Computed values

When Co substituting for Al at the coincidence interface of Al-terminated θ-CuAl2(001) with Ti(0001) (Γ = 1/1.08 atoms/nm², 3:15 interface supercell, twisted by 15°, Ti lattice strained 0.1% and -3.6%) is calculated with DFT (r2SCAN) (remark: not checked against measurements; an idealized interface, with no sites tried inside the Ti; the partner has distorted; may depend strongly on the coverage; the host has moments that may be an artifact; the interface was relaxed in a higher electronic state; the conductor would break within itself first; the fracture surfaces are metastable), the free-surface segregation energy from a substitutional site in bulk CuAl2 (negative if bound) (solute on the CuAl2 fracture surface) is -0.34 eV.